Calculated properties

With RPBE on r2SCAN+rVV10 geometries, we obtain for a shorted FeCAP made of (111)-oriented Pca21 Hf0.5Zr0.5O2 and Ru(0001) electrodes (6 cation planes thick, ordered alloy, hcp Ru strained to fit the film, abrupt single-domain model, polarization counted from cubic fluorite, polarized from bottom to top, with one added O atom just under cation plane 3 from the bottom (by its place in the cubic fluorite), one per 45 Å², neutral cell) (remark: not checked against measurements; the defect may be spread over several sites; includes a change in the film far from the defect; includes a slide or shear of the stack; includes the electrode's rearranging) an oxygen insertion energy referenced to O2 at 0 K, uncorrected of -1.31 eV.